At the DFT (r2SCAN) level, HfTiIr (Imma) shows an electrons per atom (filled shells, Hf 5d) of 3.0, a band centre from the Fermi level (filled shells, Hf 5d) of -2.09 eV, an electrons per atom (filled shells, Ti 3d) of 2.9, a band centre from the Fermi level (filled shells, Ti 3d) of -1.94 eV, an electrons per atom (filled shells, Ir 5d) of 7.9 and a band centre from the Fermi level (filled shells, Ir 5d) of -3.47 eV.
According to DFT (r2SCAN), monoclinic double perovskite Ba₂NdNbO₆ (C2/m) has an electrons per atom (filled shells, O 2p) of 5.0 and a band centre from the valence band top (filled shells, O 2p) of -1.47 eV.
According to r2SCAN+rVV10, Pb₃CrO₆ (Cmc2₁) has an electrons per atom (filled shells, O 2p) of 4.8 and a band centre from the valence band top (filled shells, O 2p) of -3.12 eV.
According to DFT (r2SCAN), Rh₃SnB (P4/mbm) has an electrons per atom (filled shells, B 2p) of 2.3 and a band centre from the Fermi level (filled shells, B 2p) of -4.79 eV.
According to DFT (r2SCAN), La₂Pd₄AgSi₃ (P4̄m2) has an electrons per atom (filled shells, Ag 4d) of 9.8, a band centre from the Fermi level (filled shells, Ag 4d) of -5.10 eV, an electrons per atom (filled shells, Si 3p) of 2.9 and a band centre from the Fermi level (filled shells, Si 3p) of -3.04 eV.
At the r2SCAN+rVV10 level, K₂Y₂NpS₆ (C2/m) shows an electrons per atom (filled shells, S 3p) of 4.8 and a band centre from the valence band top (filled shells, S 3p) of -1.84 eV.
According to DFT (r2SCAN), RbSc(CO3)2 (C2/c) has an electrons per atom (filled shells, O 2p) of 4.8 and a band centre from the valence band top (filled shells, O 2p) of -3.10 eV.
At the DFT (r2SCAN) level, Zr₃Ru₄Al (Pmmm) shows an electrons per atom (filled shells, Zr 4d) of 2.9, a band centre from the Fermi level (filled shells, Zr 4d) of -2.75 eV, an electrons per atom (filled shells, Ru 4d) of 7.4, a band centre from the Fermi level (filled shells, Ru 4d) of -2.38 eV, an electrons per atom (filled shells, Al 3p) of 2.1 and a band centre from the Fermi level (filled shells, Al 3p) of -3.23 eV.